Calculated properties

r2SCAN shifted to the HSE06 gap+SOC run on Tl5I4Cl (I4) finished: calculated onset above band gap = 0.02 eV, onset of direct absorption at 10 per μm = 2.98 eV, direct absorption at 589 nm = 0.00 per μm, efficiency of an ideal solar cell 0.5 μm thick by direct absorption = 14.5 %
DFT-r2SCAN run on Sr2RhIr3Sn4 (P-4m2) finished: formation energy = -0.57 eV per atom
r2SCAN+U+rVV10 run on MoCl₅ (P1̄, #2) finished: mean Bader basin volume (Mo) = 11.5 Å³, mean Bader basin volume (Cl) = 27.6 Å³
r2SCAN+rVV10 shifted to the HSE06 gap run on InNpSnCl₆ (P3̄1c, #163) finished: refractive index at long wavelengths = 1.88, electronic permittivity = 3.54, refractive index at 589 nm = 1.93, birefringence at long wavelengths = 0.073, birefringence at 589 nm = 0.082, Abbe number = 24
DFT-r2SCAN run on Ti₄Nb₄Rh (I4/mmm, #139) finished: absorption of a small sphere in water (400 to 700 nm) = 12 μm²/μm³, absorption of a small sphere in water (700 to 1350 nm) = 3.5 μm²/μm³
DFT-r2SCAN run on NiPt₃Ge₄ (Pm, #6) finished: unscreened plasma energy of free electrons = 4.24 eV, least unscreened plasma energy over polarisations = 3.69 eV, lowest plasmon = 18.83 eV, sunlight absorbed by an opaque piece = 45 %, daylight through a 10 nm film = 20 %, width of hyperbolic range = 0.00 eV
DFT-r2SCAN run on Pr₁₂Re₅C₁₅ (P6̄2m, #189) finished: elastic constant (C11) = 231 GPa, elastic constant (C12) = 80.1 GPa, elastic constant (C13) = 49.9 GPa, elastic constant (C33) = 234 GPa, elastic constant (C44) = 41.0 GPa
DFT-r2SCAN run on YScPd2Al4 (Amm2) finished: formation energy = -0.82 eV per atom
r2SCAN+U run on Li2VOF4 (Cc) finished: volume = 10.2 Å³ per atom
r2SCAN shifted to the HSE06 gap run on elpasolite Rb₂NaGdF₆ finished: refractive index at long wavelengths = 1.44, electronic permittivity = 2.07, refractive index at 589 nm = 1.45, Abbe number = 100, onset of direct absorption at 1 per μm = 8.67 eV, calculated onset above band gap = 0.32 eV
r2SCAN shifted to the HSE06 gap run on SrAlSiN₃ (P2₁, #4) finished: refractive index at long wavelengths = 2.08, electronic permittivity = 4.31, refractive index at 589 nm = 2.12, birefringence at long wavelengths = 0.055, birefringence at 589 nm = 0.064, Abbe number = 34
DFT-r2SCAN run on Pd₆Te (R3̄m, #166) finished: permittivity at 633 nm (ε1) = -8.3, permittivity at 633 nm (ε2) = 19
r2SCAN+rVV10 run on Ba5TeS4 (C2/m) finished: mean electron effective mass = 0.44 electron masses
r2SCAN+rVV10 run on ordered ZnSnSb₁.₅As₀.₅ (C2, #5) finished: volume = 29.4 Å³ per atom
DFT-r2SCAN run on La2Rh4InSb3 (P-4m2) finished: plasma frequency = 3.43 eV, rms Fermi velocity = 4.13 ×10⁵ m/s, resistivity times mean free path = 18.6 ×10⁻¹⁶ Ω m², lowest plasma frequency = 2.20 eV, highest plasma frequency = 3.91 eV, resistivity times mean free path along best axis = 14.5 ×10⁻¹⁶ Ω m²
DFT-r2SCAN run on Y6Ni2In (Immm) finished: elastic constant (C44) = 25.5 GPa, elastic constant (C55) = 23.5 GPa, elastic constant (C66) = 27.4 GPa
DFT-r2SCAN run on Sc₄Pt₂AgGa (R3̄m, #166) finished: bulk modulus = 119 GPa
r2SCAN+rVV10 shifted to the HSE06 gap run on C₁₀H₁₀HgI₂N₄ (P1̄, #2) finished: refractive index at 589 nm (at 38° from a) = 1.86, refractive index at 589 nm (at 35° from b) = 2.03, refractive index at 589 nm (at 50° from c) = 2.91
DFT-r2SCAN run on In8Sn2Bi (C2/m) finished: mean Bader charge (In) = 0.08 e, mean Bader charge (Sn) = -0.16 e, mean Bader charge (Bi) = -0.35 e
DFT-r2SCAN run on Ni₄Ge₃Te (Pmm2, #25) finished: colour CIELAB (L*) = 79, colour CIELAB (a*) = 1, colour CIELAB (b*) = 12, colour CIELAB (C*) = 12
DFT-r2SCAN run on ZnIn₄ (I4/mmm, #139) finished: resistivity times mean free path along worst axis = 8.63 ×10⁻¹⁶ Ω m²
DFT-HSE06 run on LiSc₃Pa₃S₈ (R3̄m, #166) finished: calculated band gap = 0.00 eV
DFT-r2SCAN run on V2Co21B6 (Fm-3m) finished: mean Bader charge (V) = 1.19 e, mean Bader charge (Co) = 0.02 e, mean Bader charge (B) = -0.46 e
DFT-r2SCAN run on Ca₃Ta₃NbN₈ (R3̄m, #166) finished: calculated band gap with spin-orbit coupling = 0.00 eV